First-principles data

Heusler AgAuZn2; r2SCAN meta-GGA; current spin polarization P (majority minus minority): 0.00 %; lowest plasma frequency ω_p along any direction: 9.28 eV; max. eigenvalue of the ω_p tensor: 9.28 eV; resistivity–mean free path product: 8.5 10⁻¹⁶ Ω m²; resistivity–mean free path product along the most favorable axis: 8.5 10⁻¹⁶ Ω m²; highest ρλ among the transport axes: 8.5 10⁻¹⁶ Ω m²
cubic F1 In4 O6 in P-43m; r2SCAN+rVV10; current spin polarization P (majority minus minority): -98 %; rms group velocity of electrons at the Fermi energy: 2.68 10⁵ m/s; lowest plasma frequency ω_p along any direction: 2.25 eV; resistivity–mean free path product: 28.2 10⁻¹⁶ Ω m²; resistivity–mean free path product along the most favorable axis: 28.2 10⁻¹⁶ Ω m²; highest ρλ among the transport axes: 28.2 10⁻¹⁶ Ω m²
tetragonal Bi3 F2 O4 in P42/mnm; r2SCAN+rVV10; current spin polarization P (majority minus minority): 0.00 %; rms group velocity of electrons at the Fermi energy: 2.40 10⁵ m/s; lowest plasma frequency ω_p along any direction: 1.38 eV; resistivity–mean free path product: 43.0 10⁻¹⁶ Ω m²; resistivity–mean free path product along the most favorable axis: 35.6 10⁻¹⁶ Ω m²; highest ρλ among the transport axes: 74.1 10⁻¹⁶ Ω m²
hexagonal ordered Hf0.75Ti0.25 in P-6m2; r2SCAN meta-GGA; current spin polarization P (majority minus minority): 0.00 %; lowest plasma frequency ω_p along any direction: 3.38 eV; max. eigenvalue of the ω_p tensor: 4.04 eV; resistivity–mean free path product: 14.9 10⁻¹⁶ Ω m²; resistivity–mean free path product along the most favorable axis: 13.7 10⁻¹⁶ Ω m²; highest ρλ among the transport axes: 17.9 10⁻¹⁶ Ω m²
MgHf3S6 in C2/m; r2SCAN+rVV10; current spin polarization P (majority minus minority): 0.00 %; rms group velocity of electrons at the Fermi energy: 5.92 10⁵ m/s; lowest plasma frequency ω_p along any direction: 1.85 eV; resistivity–mean free path product: 20.0 10⁻¹⁶ Ω m²; resistivity–mean free path product along the most favorable axis: 14.1 10⁻¹⁶ Ω m²; highest ρλ among the transport axes: 85.0 10⁻¹⁶ Ω m²
cubic intermetallic LiCu4Sn in F-43m; r2SCAN meta-GGA; current spin polarization P (majority minus minority): 0.00 %; lowest plasma frequency ω_p along any direction: 6.33 eV; max. eigenvalue of the ω_p tensor: 6.33 eV; resistivity–mean free path product: 8.8 10⁻¹⁶ Ω m²; resistivity–mean free path product along the most favorable axis: 8.8 10⁻¹⁶ Ω m²; highest ρλ among the transport axes: 8.8 10⁻¹⁶ Ω m²
MgRu in P4/mmm; r2SCAN meta-GGA; current spin polarization P (majority minus minority): 0.00 %; lowest plasma frequency ω_p along any direction: 4.43 eV; max. eigenvalue of the ω_p tensor: 6.55 eV; resistivity–mean free path product: 9.4 10⁻¹⁶ Ω m²; resistivity–mean free path product along the most favorable axis: 7.9 10⁻¹⁶ Ω m²; highest ρλ among the transport axes: 15.6 10⁻¹⁶ Ω m²
MgAu4Zn3 in R-3m; r2SCAN meta-GGA; current spin polarization P (majority minus minority): 0.00 %; lowest plasma frequency ω_p along any direction: 8.06 eV; max. eigenvalue of the ω_p tensor: 8.68 eV; resistivity–mean free path product: 9.7 10⁻¹⁶ Ω m²; resistivity–mean free path product along the most favorable axis: 9.3 10⁻¹⁶ Ω m²; highest ρλ among the transport axes: 10.8 10⁻¹⁶ Ω m²
Mg2PbN in R-3m; r2SCAN meta-GGA; current spin polarization P (majority minus minority): 0.00 %; lowest plasma frequency ω_p along any direction: 2.43 eV; max. eigenvalue of the ω_p tensor: 7.02 eV; resistivity–mean free path product: 15.6 10⁻¹⁶ Ω m²; resistivity–mean free path product along the most favorable axis: 11.8 10⁻¹⁶ Ω m²; highest ρλ among the transport axes: 43.8 10⁻¹⁶ Ω m²
rhombohedral Ba3 Bi2 In2 K1 O12 in R-3m; r2SCAN meta-GGA; current spin polarization P (majority minus minority): -58 %; lowest plasma frequency ω_p along any direction: 0.70 eV; max. eigenvalue of the ω_p tensor: 1.39 eV; resistivity–mean free path product: 93.4 10⁻¹⁶ Ω m²; resistivity–mean free path product along the most favorable axis: 67.6 10⁻¹⁶ Ω m²; highest ρλ among the transport axes: 392.4 10⁻¹⁶ Ω m²
cubic Sb1 Te1 in Fm-3m; r2SCAN+rVV10; current spin polarization P (majority minus minority): 0.00 %; rms group velocity of electrons at the Fermi energy: 15.17 10⁵ m/s; lowest plasma frequency ω_p along any direction: 10.52 eV; resistivity–mean free path product: 6.8 10⁻¹⁶ Ω m²; resistivity–mean free path product along the most favorable axis: 6.8 10⁻¹⁶ Ω m²; highest ρλ among the transport axes: 6.8 10⁻¹⁶ Ω m²
hexagonal InTiNb2O6 (indium titanium niobium oxide) in P63/mcm; r2SCAN meta-GGA; current spin polarization P (majority minus minority): 0.00 %; lowest plasma frequency ω_p along any direction: 0.50 eV; max. eigenvalue of the ω_p tensor: 2.76 eV; resistivity–mean free path product: 27.7 10⁻¹⁶ Ω m²; resistivity–mean free path product along the most favorable axis: 18.8 10⁻¹⁶ Ω m²; highest ρλ among the transport axes: 547.0 10⁻¹⁶ Ω m²
cubic intermetallic Ti3Cu in Pm-3n; r2SCAN meta-GGA; current spin polarization P (majority minus minority): 0.00 %; lowest plasma frequency ω_p along any direction: 2.14 eV; max. eigenvalue of the ω_p tensor: 2.14 eV; resistivity–mean free path product: 18.0 10⁻¹⁶ Ω m²; resistivity–mean free path product along the most favorable axis: 18.0 10⁻¹⁶ Ω m²; highest ρλ among the transport axes: 18.0 10⁻¹⁶ Ω m²
trigonal Ti6Al2O (titanium aluminum oxide) in P-3m1; r2SCAN meta-GGA; current spin polarization P (majority minus minority): 0.00 %; lowest plasma frequency ω_p along any direction: 1.26 eV; max. eigenvalue of the ω_p tensor: 1.86 eV; resistivity–mean free path product: 35.2 10⁻¹⁶ Ω m²; resistivity–mean free path product along the most favorable axis: 26.4 10⁻¹⁶ Ω m²; highest ρλ among the transport axes: 42.2 10⁻¹⁶ Ω m²
hexagonal intermetallic Lu5Ir3 in P63/mcm; r2SCAN meta-GGA; current spin polarization P (majority minus minority): 0.00 %; lowest plasma frequency ω_p along any direction: 2.50 eV; max. eigenvalue of the ω_p tensor: 2.52 eV; resistivity–mean free path product: 29.5 10⁻¹⁶ Ω m²; resistivity–mean free path product along the most favorable axis: 28.1 10⁻¹⁶ Ω m²; highest ρλ among the transport axes: 30.2 10⁻¹⁶ Ω m²
hexagonal Sn2WS2 (tin tungsten sulfide) in P-6m2; r2SCAN meta-GGA; current spin polarization P (majority minus minority): 0.00 %; lowest plasma frequency ω_p along any direction: 1.37 eV; max. eigenvalue of the ω_p tensor: 8.13 eV; resistivity–mean free path product: 14.5 10⁻¹⁶ Ω m²; resistivity–mean free path product along the most favorable axis: 10.0 10⁻¹⁶ Ω m²; highest ρλ among the transport axes: 163.5 10⁻¹⁶ Ω m²
monoclinic V5ReN3 (vanadium rhenium nitride) in Cm; r2SCAN meta-GGA; current spin polarization P (majority minus minority): 0.00 %; lowest plasma frequency ω_p along any direction: 3.29 eV; max. eigenvalue of the ω_p tensor: 3.91 eV; resistivity–mean free path product: 10.3 10⁻¹⁶ Ω m²; resistivity–mean free path product along the most favorable axis: 8.5 10⁻¹⁶ Ω m²; highest ρλ among the transport axes: 11.9 10⁻¹⁶ Ω m²
tetragonal Ge4 S5 in I4/m; r2SCAN+rVV10; current spin polarization P (majority minus minority): 0.00 %; rms group velocity of electrons at the Fermi energy: 6.68 10⁵ m/s; lowest plasma frequency ω_p along any direction: 3.59 eV; resistivity–mean free path product: 18.8 10⁻¹⁶ Ω m²; resistivity–mean free path product along the most favorable axis: 12.1 10⁻¹⁶ Ω m²; highest ρλ among the transport axes: 25.9 10⁻¹⁶ Ω m²
orthorhombic PtSi2 (platinum silicide) in Cmce; r2SCAN meta-GGA; current spin polarization P (majority minus minority): 0.00 %; lowest plasma frequency ω_p along any direction: 3.96 eV; max. eigenvalue of the ω_p tensor: 5.16 eV; resistivity–mean free path product: 20.2 10⁻¹⁶ Ω m²; resistivity–mean free path product along the most favorable axis: 15.2 10⁻¹⁶ Ω m²; highest ρλ among the transport axes: 27.4 10⁻¹⁶ Ω m²
cubic Li3SrTa4O12 (lithium strontium tantalum oxide) in Im-3; r2SCAN+rVV10; current spin polarization P (majority minus minority): 0.00 %; rms group velocity of electrons at the Fermi energy: 4.66 10⁵ m/s; lowest plasma frequency ω_p along any direction: 2.74 eV; resistivity–mean free path product: 31.1 10⁻¹⁶ Ω m²; resistivity–mean free path product along the most favorable axis: 31.1 10⁻¹⁶ Ω m²; highest ρλ among the transport axes: 31.1 10⁻¹⁶ Ω m²
tetragonal GaSn2Ge2 (gallium tin germanide) in I-4; r2SCAN+rVV10; current spin polarization P (majority minus minority): 0.00 %; rms group velocity of electrons at the Fermi energy: 6.77 10⁵ m/s; lowest plasma frequency ω_p along any direction: 4.05 eV; resistivity–mean free path product: 21.2 10⁻¹⁶ Ω m²; resistivity–mean free path product along the most favorable axis: 18.9 10⁻¹⁶ Ω m²; highest ρλ among the transport axes: 22.5 10⁻¹⁶ Ω m²
Ti2AlN in P63/mmc; r2SCAN meta-GGA; current spin polarization P (majority minus minority): 0.00 %; lowest plasma frequency ω_p along any direction: 3.54 eV; max. eigenvalue of the ω_p tensor: 4.14 eV; resistivity–mean free path product: 13.8 10⁻¹⁶ Ω m²; resistivity–mean free path product along the most favorable axis: 13.6 10⁻¹⁶ Ω m²; highest ρλ among the transport axes: 14.2 10⁻¹⁶ Ω m²
Hf2CS MAX phase in P63/mmc; r2SCAN meta-GGA; current spin polarization P (majority minus minority): 0.00 %; lowest plasma frequency ω_p along any direction: 2.80 eV; max. eigenvalue of the ω_p tensor: 3.72 eV; resistivity–mean free path product: 30.2 10⁻¹⁶ Ω m²; resistivity–mean free path product along the most favorable axis: 25.8 10⁻¹⁶ Ω m²; highest ρλ among the transport axes: 45.4 10⁻¹⁶ Ω m²
Pb2P3O10 in Cm; r2SCAN+rVV10; current spin polarization P (majority minus minority): 0.00 %; rms group velocity of electrons at the Fermi energy: 1.85 10⁵ m/s; lowest plasma frequency ω_p along any direction: 1.02 eV; resistivity–mean free path product: 43.6 10⁻¹⁶ Ω m²; resistivity–mean free path product along the most favorable axis: 25.7 10⁻¹⁶ Ω m²; highest ρλ among the transport axes: 84.1 10⁻¹⁶ Ω m²
Chevrel-phase Mo3S4; r2SCAN meta-GGA; current spin polarization P (majority minus minority): 0.00 %; lowest plasma frequency ω_p along any direction: 1.61 eV; max. eigenvalue of the ω_p tensor: 1.68 eV; resistivity–mean free path product: 37.0 10⁻¹⁶ Ω m²; resistivity–mean free path product along the most favorable axis: 34.2 10⁻¹⁶ Ω m²; highest ρλ among the transport axes: 38.6 10⁻¹⁶ Ω m²
orthorhombic Bi2Sb (bismuth antimonide) in Pmma; r2SCAN+rVV10; current spin polarization P (majority minus minority): 0.00 %; rms group velocity of electrons at the Fermi energy: 12.47 10⁵ m/s; lowest plasma frequency ω_p along any direction: 2.89 eV; resistivity–mean free path product: 18.8 10⁻¹⁶ Ω m²; resistivity–mean free path product along the most favorable axis: 8.2 10⁻¹⁶ Ω m²; highest ρλ among the transport axes: 55.7 10⁻¹⁶ Ω m²
cubic intermetallic ScZrCu2 in Fm-3m; r2SCAN meta-GGA; current spin polarization P (majority minus minority): 0.00 %; lowest plasma frequency ω_p along any direction: 4.36 eV; max. eigenvalue of the ω_p tensor: 4.36 eV; resistivity–mean free path product: 9.9 10⁻¹⁶ Ω m²; resistivity–mean free path product along the most favorable axis: 9.9 10⁻¹⁶ Ω m²; highest ρλ among the transport axes: 9.9 10⁻¹⁶ Ω m²
cubic Ba2BiMgO6 (barium bismuth magnesium oxide) in Fm-3m; r2SCAN meta-GGA; current spin polarization P (majority minus minority): -100 %; lowest plasma frequency ω_p along any direction: 1.52 eV; max. eigenvalue of the ω_p tensor: 1.52 eV; resistivity–mean free path product: 35.0 10⁻¹⁶ Ω m²; resistivity–mean free path product along the most favorable axis: 35.0 10⁻¹⁶ Ω m²; highest ρλ among the transport axes: 35.0 10⁻¹⁶ Ω m²
tetragonal C1 Hf4 N3 in I4/mmm; r2SCAN meta-GGA; current spin polarization P (majority minus minority): 0.00 %; lowest plasma frequency ω_p along any direction: 4.89 eV; max. eigenvalue of the ω_p tensor: 7.99 eV; resistivity–mean free path product: 10.0 10⁻¹⁶ Ω m²; resistivity–mean free path product along the most favorable axis: 8.1 10⁻¹⁶ Ω m²; highest ρλ among the transport axes: 19.4 10⁻¹⁶ Ω m²
Cu4Zn3Al in R-3m; r2SCAN meta-GGA; current spin polarization P (majority minus minority): 0.00 %; lowest plasma frequency ω_p along any direction: 8.58 eV; max. eigenvalue of the ω_p tensor: 9.02 eV; resistivity–mean free path product: 8.4 10⁻¹⁶ Ω m²; resistivity–mean free path product along the most favorable axis: 8.1 10⁻¹⁶ Ω m²; highest ρλ among the transport axes: 9.1 10⁻¹⁶ Ω m²
Rb3BaBi4O12 in P4/mmm; r2SCAN+rVV10; current spin polarization P (majority minus minority): 0.00 %; rms group velocity of electrons at the Fermi energy: 9.82 10⁵ m/s; lowest plasma frequency ω_p along any direction: 2.56 eV; resistivity–mean free path product: 59.8 10⁻¹⁶ Ω m²; resistivity–mean free path product along the most favorable axis: 54.5 10⁻¹⁶ Ω m²; highest ρλ among the transport axes: 74.5 10⁻¹⁶ Ω m²
YAg in Cmcm; r2SCAN meta-GGA; current spin polarization P (majority minus minority): 0.00 %; lowest plasma frequency ω_p along any direction: 3.41 eV; max. eigenvalue of the ω_p tensor: 3.72 eV; resistivity–mean free path product: 14.9 10⁻¹⁶ Ω m²; resistivity–mean free path product along the most favorable axis: 13.5 10⁻¹⁶ Ω m²; highest ρλ among the transport axes: 17.0 10⁻¹⁶ Ω m²